At the LAK on r²SCAN geometries level, a Ga atom (bonded to 5 O; to 4 O without the defect; 3.36 Å from the defect) at an O vacancy holding one H (charge -1; as H on metal; the missing O was bonded to 3 Ga; nearest metals Ga at 1.4 Å, Ga at 1.9 Å, Ga at 2.0 Å, Ga at 3.2 Å and Ga at 3.5 Å) in amorphous InGaO_x (In/Ga = 1/5) (remark: such values missed their lab check; a learned potential made the glass; metals trap two of the electrons, and in HSE06 such forms are almost never as stable as charge +1) shows a C_Q (e²qQ/h) of ⁷¹Ga of -12.8 MHz. At the LAK on r²SCAN geometries level, a Ga atom (bonded to 4 O; 3.75 Å from the defect) at an O vacancy holding two H (charge +2; as one H on metal and a hydroxyl; the missing O was bonded to 1 In, 1 Ga and 1 Zn; nearest metals Ga at 2.0 Å, In at 2.2 Å, Zn at 2.2 Å, Ga at 3.2 Å and Ga at 3.8 Å) in amorphous multicomponent oxide with In, Ga and Zn cations in a mole ratio of 1:4:1 (remark: such values missed their lab check; a learned potential made the glass) shows a C_Q (e²qQ/h) of ⁷¹Ga of -11.6 MHz.